Simulation summary

DFT (r2SCAN) predicts that the Ba_Hf–Ti_Hf center in monoclinic HfO₂ (most stable configuration of each charge state) (remark: not checked against measurements) has a lowest principal value of the elastic dipole (positive if it expands the crystal) (charge -2, Fermi level at the valence band top) of 14.2 eV, a middle principal value of the elastic dipole (positive if it expands the crystal) (charge -2, Fermi level at the valence band top) of 19.4 eV and a highest principal value of the elastic dipole (positive if it expands the crystal) (charge -2, Fermi level at the valence band top) of 37.8 eV.